Calculated properties

rev-vdW-DF2 gives the band of the symmetric B-H stretch of BH2 bonded to two Ge (one mode per cell) at the reacting site after the step BH3(g) → BH2* + H* (at the two atoms of one dimer (bare Ge and bare Ge)) on clean, 2×1-reconstructed (001) face of germanium (simulation cell of 2.6 nm²) (remark: not checked against measurements; other bonds also changed, which the equation doesn't show; the product may have lower forms) an IR intensity per cell from the dynamic dipole normal to the surface of 16 km/mol. rev-vdW-DF2 gives the band of the antisymmetric C-H stretch of CH3 bonded to O (4 modes per cell) at the reacting site after the step O-Hf(OMe)3* → O-HfH(OMe)2* + H2C=O (earlier: Hf(OMe)4 monomer binds at O-H and loses OMe as MeOH) on SiO2(101) (α-cristobalite, 4.9 single silanols/nm²) (simulation cell of 1.6 nm²) (remark: such values missed their lab check in r2SCAN+rVV10; the product may have lower forms) an intensity-weighted harmonic frequency ΣI_iω_i/ΣI_i of 2989 cm-1. r2SCAN gives an In atom (bonded to 6 O; to 5 O without the defect; 2.47 Å from the defect) at interstitial H (charge +1; as a hydroxyl; nearest metals In at 2.5 Å, In at 2.6 Å, In at 2.7 Å, In at 2.7 Å and Ga at 3.2 Å) in amorphous In-Ga oxide (In:Ga = 2:1) (remark: not checked against measurements; a learned potential made the glass; without the cell's charged background, about 0.2 eV higher per unit of positive charge; with the core hole its sign may differ) an initial-state chemical shift of the In 1s binding energy from its mean in the defect-free film of -0.21 eV and an initial-state In 1s core-level binding energy shift relative to the same atom in the defect-free structure of -0.12 eV. r²SCAN on HSE06 geometries predicts that Al on Zr's site next to La on Zr's site in monoclinic ZrO2 (space group P21/c) (charge -1, spin 1/2, about C1 symmetry, nucleus: Zr with 7 O at 2.08 to 2.22 Å, 3.1 Å from the atom with the most spin) (remark: this charge is never the stable one; the isotropic part is numerically unsure by about 3 MHz; the isotropic part lacks core polarization; in a test radical the isotropic part was over 25% off the all-electron value) has a ⁹¹Zr Fermi contact term A_iso of 5.57 MHz. LAK on r²SCAN geometries predicts that a Zn atom (bonded to 4 O and 1 H; to 5 O without the defect; 1.89 Å from the defect) at an O vacancy holding one H (charge +1; as H on metal; the missing O was bonded to 1 Ga and 3 Zn; nearest metals Ga at 1.8 Å, Zn at 2.1 Å, Zn at 2.4 Å, Zn at 2.5 Å and In at 3.2 Å) in amorphous In-Ga-Zn-O (In:Ga:Zn = 3:2:1) (remark: such values missed their lab check; a learned potential made the glass) has a zinc-67 quadrupolar coupling C_Q of 25.8 MHz. ωB97X-D3(BJ) predicts that the transition state of the gas-phase ligand exchange RuH(O)F3 + SiH4 → RuH2(O)F2 + SiH3F (singlet path) has a magnitude of the imaginary wavenumber of 260 cm-1, a bond length d_Ru–Si of the additional bond between the two reacting species of 2.97 Å, a Mayer bond order (MBO) of the additional Ru–Si bond linking the reactants of 0.21 and a sum of Hirshfeld atomic charges Σq over the fragment from reactant 1 of -0.11 e. HSE06 at r²SCAN's lattice gives a pair made of H at an interstitial site and an Y-for-Hf substitution (H_i–Y_Hf) in hafnia (space group Pca2_1) (charge 0, C1 symmetry, local vibrational mode: the 2nd highest of 2, a bend or wag of H across its bond to O) a harmonic vibrational frequency of 977 cm-1. r²SCAN-D4//ωB97X-D3(BJ) gives gaseous ZnClBr (name: bromochlorozinc) (remark: not checked against measurements; this method's vertical and adiabatic electronic energies are in an impossible order, so at least one is poor) an adiabatic IE of 10.69 eV. r²SCAN+rVV10 predicts that a C atom (in C8H21N3Ta; bonded to 2 H, N and C; one of 2 alike) of the adsorbed product of the step N-Ta(NtBu)(NEt2)2* + NH3 → N-Ta(NtBu)(NH2)(NEt2)* + HNEt2 (earlier: Ta(NtBu)(NEt2)3 binds at N-H and loses NEt2 as HNEt2) on β-Si3N4(0001) with 6.0 NH2 and 6.0 NH per nm² (coverage 0.67 per nm²) (remark: the product may have lower forms) has a d_C-H of 1.10 Å, a d_C-N of 1.45 Å, an internuclear distance of the carbon-carbon bond of 1.52 Å and a height above the topmost non-hydrogen atom of the adsorbate-free surface of 3.2 Å. rev-vdW-DF2 gives SiH2I on Ni-terminated δ-Ni2Si(100) (b < a < c setting) with 13.4 Si nm⁻² preadsorbed (A = 1.05 nm²) (remark: this method missed its lab check on clean surfaces; the surface itself rearranges) a formation energy referenced to gas-phase SiH4, HI and H2 of -1.87 eV. detailed balance with unit sticking on rev-vdW-DF2 gives SiFI3/C54-TiSi2(131) (Si/Ti-terminated, axis convention a < b < c) (remark: this method missed its lab check on binding energies; an adsorbate has partly split; close to its periodic image, so may depend on the cell's size; some starts fell apart, so it may be short-lived) a log₁₀ of the desorption rate coefficient in s⁻¹ at 200 °C of -10.7, a log₁₀ of the desorption rate coefficient in s⁻¹ at 300 °C of -6.0 and a log₁₀ of the desorption rate coefficient in s⁻¹ at 400 °C of -2.7. PBE0-D3(BJ)/SMD//B3LYP-D4 with no outer waters and a literature proton hydration energy gives [WOF4(H2O)]⁻ + e⁻ ⇌ [WF4(OH)2]²⁻ (aq) (remark: the same calculation in ωB97M-V/SMD missed its lab check; the method's mean absolute error on like measurements is 0.38 V) an E⁰ vs. standard hydrogen electrode of -1.44 V.